Computed values

With r2SCAN+rVV10 on rescaled rev-vdW-DF2 geometries, we obtain for O at a subsurface interstitial site of Si-terminated tetragonal WSi2(112) (the most weakly bound atom of an adsorbed layer of 9.7 O atoms/nm² (8 per cell), with the others left on the surface, most stable site 2.15 to 4.3 Å deep) (remark: the same calculation in rev-vdW-DF2 missed its lab check on pure metals; the layer reconstructs the surface, and other reconstructions may be lower) an E_rel with respect to O_ads of 4.67 eV. With r2SCAN+rVV10 on rescaled rev-vdW-DF2 geometries, we obtain for interstitial oxygen just below the Al/Ir-terminated (110) surface of IrAl (the most weakly bound atom of an adsorbed layer of 9.8 O atoms/nm² (5 per cell), with the others left on the surface, most stable site 2.15 to 4.3 Å deep) (remark: the same calculation in rev-vdW-DF2 missed its lab check on pure metals; a whole plane shifted sideways, so it may depend on the slab's size; metastable, as a structure with a displaced host atom lies lower) an E_rel with respect to O_ads of 3.76 eV.